Simulation summary

Q: What does PET-OMat-S (machine-learned potential) give for monoclinic NiPdIn2 (#12)?
A: The volume is 19.3 Å³/atom.